Computed values

We ran LDA on RhCoZnAl (space group F-43m) (remark: doubtful: it includes the strain energy of another functional's geometry) and found that its ΔHf is -0.55 eV atom⁻¹.
When Ni7PdCu4Sn4 (space group Pmmm) is calculated with PBEsol, the ΔHf is -0.15 eV atom⁻¹.
When Zr3Ni4Si4 (space group Immm) is calculated with r2SCAN, the ΔHf is -0.92 eV atom⁻¹.
We ran MACE-MPA-0 (machine-learned potential) on Hf3GaN2 (space group P63/mmc) and found that its ΔHf is -1.35 eV atom⁻¹.